DFT results

optB88-vdW//r2SCAN+rVV10 run on OH-terminated monoclinic HfO2(-111) (2.3 terminal and 2.3 bridging OH nm⁻²), reaction O-[C3H9Si]* + MoO2Cl2 → O-MoO2Cl* + [C3H9Si]Cl at a full inhibitor layer of (dimethylamino)trimethylsilane (bound by SiMe3(NMe2) + H* → SiC3H9* + C2H7N; 3.1 per nm²), 1.31 nm² supercell (remark: not checked against measurements; an unconfirmed saddle) finished: transition-state energy (relative to the separated reactants) = 0.48 eV, activation barrier (from the adsorbed state) = 0.94 eV
optB88-vdW//r2SCAN+rVV10 run on bare Cu(111) slab, reaction Ru(acac)2(CO)2 → Ru(acac)(CO)2* + acac* (Ru(acac)2(CO)2 = bis(acetylacetonato)dicarbonylruthenium), 1.48 nm² supercell (remark: r2SCAN+rVV10 missed its lab check on barriers; a higher saddle may lie on the way) finished: transition-state energy (relative to the separated reactants) = -1.13 eV
rev-vdW-DF2//r2SCAN+rVV10 run on pristine (100) surface of TiN, reaction [C11H19O2]* + Ru(EtCp)2 → EtCp* + [C11H19O2]Ru(EtCp)* (Ru(EtCp)2 = bis(ethylcyclopentadienyl)ruthenium) at a full inhibitor layer of 2,2,6,6-tetramethyl-3,5-heptanedione (enol) (bound by Hthd → C11H19O2* + ½ H2; 1.7 per nm²), less one molecule per cell,, 1.78 nm² supercell (remark: not checked against measurements; from a constrained structure, not a true saddle; its electronic state is in doubt) finished: transition-state energy (relative to the separated reactants) = 4.42 eV, activation barrier (from the adsorbed state) = 5.59 eV
r2SCAN+rVV10 run on hydroxylated monoclinic ZrO2(-111), with 4.5 bridging OH per nm², carrying the product of O-H* + Ru(EtCp)(NC4H4) → O-Ru(EtCp)* + pyrrole, reaction Ru(EtCp)* + H2 → RuH(EtCp)* + H* (with that H on an atom that held the fragment), 1.33 nm² supercell (remark: not checked against measurements; a barrierless path may exist; the precursor's own reaction is doubtful) finished: transition-state energy (relative to the separated reactants) = 0.42 eV
RPBE//r2SCAN+rVV10 run on (110)-oriented W with a (2×1) superstructure of O in threefold hollows (one O per two surface W atoms), reaction MoOCl4 → MoOCl3* + Cl*, 1.13 nm² supercell (remark: r2SCAN+rVV10 missed its lab check on barriers; a structure isn't fully relaxed) finished: transition-state energy (relative to the separated reactants) = -0.16 eV
rev-vdW-DF2//r2SCAN+rVV10 run on bare Ru(0001) slab, reaction CCTBA → Co2(CO)5(C6H10)* + CO* (CCTBA = dicobalt hexacarbonyl tert-butylacetylene) at a full inhibitor layer of aniline (bound by aniline → C6H6N* + ½ H2; 1.9 per nm²), 1.57 nm² supercell (remark: not checked against measurements; from a constrained structure, not a true saddle; the top may be a constrained point on the way into the layer) finished: transition-state energy (relative to the separated reactants) = -0.72 eV, shift of the transition-state energy by the inhibitor (inhibited less uninhibited surface, each at its best site) = 5.20 eV
rev-vdW-DF2//r2SCAN+rVV10 run on amorphous SiO2 with 4.1 OH per nm², reaction O-H* + RuCpEt(CO)2 → O-RuEt(CO)2* + CpH (RuCpEt(CO)2 = dicarbonyl(cyclopentadienyl)(ethyl)ruthenium) at a full inhibitor layer of bis(dimethylamino)dimethylsilane (bound by SiMe2(NMe2)2 + H* → SiC4H12N* + C2H7N; 2.1 per nm²), less one molecule per cell,, 1.45 nm² cell (remark: not checked against measurements; one patch of a glass that a learned potential made; the reference layer relaxed to a lower form; the slab has a lower form) finished: transition-state energy (relative to the separated reactants) = 1.46 eV, activation barrier (from the adsorbed state) = 2.18 eV, shift of the transition-state energy by the inhibitor (inhibited less uninhibited surface, each at its best site) = 1.03 eV, reaction energy (from the separated reactants to the adsorbed products) = 0.96 eV, reaction energy (from the separated reactants to the separated products) = 0.78 eV
rev-vdW-DF2//r2SCAN+rVV10 run on wurtzite CoO(0001) with 5.7 bridging OH per nm² (a model of cobalt's native oxide), reaction O-H* + Ru(tmm)(CO)3 → O-Ru(CO)3(tmm·H)* (Ru(tmm)(CO)3 = tricarbonyl(trimethylenemethane)ruthenium) at a full inhibitor layer of aniline (bound by aniline + OH* → C6H6N* + H2O; 3.6 per nm²), less one molecule per cell,, 1.40 nm² cell (remark: not checked against measurements; a higher saddle may lie on the way; an unconfirmed saddle; this method nearly closes the oxide's gap) finished: transition-state energy (relative to the separated reactants) = 0.43 eV, activation barrier (from the adsorbed state) = 1.01 eV, shift of the transition-state energy by the inhibitor (inhibited less uninhibited surface, each at its best site) = -0.01 eV
rev-vdW-DF2//r2SCAN+rVV10 run on NiSi(010) (bare, space group Pnma, shortest axis b), reaction Ru(EtCp)2 → C14H17Ru* + H* (by C-H scission; Ru(EtCp)2 = bis(ethylcyclopentadienyl)ruthenium) at a full inhibitor layer of aniline (bound by aniline → C6H6N* + H*; 2.7 per nm²), less one molecule per cell,, 1.13 nm² supercell (remark: not checked against measurements; the slab has a lower form) finished: transition-state energy (relative to the separated reactants) = 0.15 eV, shift of the transition-state energy by the inhibitor (inhibited less uninhibited surface, each at its best site) = 1.18 eV, reaction energy (from the separated reactants to the adsorbed products) = 0.11 eV
HSE06-D3(BJ)//r2SCAN+rVV10 run on amorphous Si3N4 with 4.3 NH2 and 4.3 NH per nm², reaction N-H* + Hf(NMe2)4 → N-Hf(NMe2)3* + HNMe2 (Hf(NMe2)4 = tetrakis(dimethylamido)hafnium) at a full inhibitor layer of benzoic acid (bound by PhCOOH + NH2* → C7H5O2* + NH3; 4.3 per nm²), 1.16 nm² cell (remark: not checked against measurements; from a constrained structure, not a true saddle; its edge-sharing tetrahedra may be unusually reactive; one patch of a glass that a learned potential made; the slab has a lower form) finished: transition-state energy (relative to the separated reactants) = 7.76 eV, activation barrier (from the adsorbed state) = 8.56 eV, shift of the transition-state energy by the inhibitor (inhibited less uninhibited surface, each at its best site) = 8.69 eV
rev-vdW-DF2//r2SCAN+rVV10 run on bare Mo(110) slab, reaction [C4H9S]* + AlCl3 → Cl* + [C4H9S]AlCl2* at a full inhibitor layer of butanethiol (bound by BuSH → C4H9S* + ½ H2; 5.9 per nm²), less one molecule per cell,, 1.54 nm² supercell (remark: not checked against measurements; the top may be a constrained point on the way into the layer) finished: transition-state energy (relative to the separated reactants) = 0.09 eV
rev-vdW-DF2//r2SCAN+rVV10 run on Si0.5Ge0.5(100)(2×1) at 1 ML H coverage (one H on each dimer atom), reaction Si-H* + RuO4 → Si-(RuO4·H)*, 1.22 nm² supercell (remark: r2SCAN+rVV10 missed its lab check on barriers; one random arrangement of the alloy) finished: transition-state energy (relative to the separated reactants) = -0.37 eV
rev-vdW-DF2//r2SCAN+rVV10 run on a-Al2O3 with an OH site density of 7.2 sites/nm², reaction Mo(CO)6 → Mo(CO)5* + CO at a full inhibitor layer of trimethoxy(phenyl)silane (bound by SiPh(OMe)3 + H* → SiC8H11O2* + CH4O; 1.8 per nm²), 1.11 nm² supercell (remark: not checked against measurements; one patch of a glass that a learned potential made; the slab has a lower form) finished: transition-state energy (relative to the separated reactants) = 1.55 eV, activation barrier (from the adsorbed state) = 1.99 eV, reaction energy (from the separated reactants to the adsorbed products) = 1.56 eV, reaction energy (from the separated reactants to the separated products) = 1.06 eV
HSE06-D3(BJ)//r2SCAN+rVV10 run on amorphous WO3 with 4.1 OH per nm² (a model of tungsten's native oxide), reaction O-[C6H11]* + HfCl4 → O-HfCl3* + [C6H11]Cl at a full inhibitor layer of 3-hexyne (bound by hexyne + H* → C6H11*; 2.7 per nm²), less one molecule per cell,, 1.46 nm² cell (remark: not checked against measurements; from a constrained structure, not a true saddle; its electronic state is in doubt; one patch of a glass that a learned potential made; other bonds change too) finished: transition-state energy (relative to the separated reactants) = 1.59 eV, activation barrier (from the adsorbed state) = 2.52 eV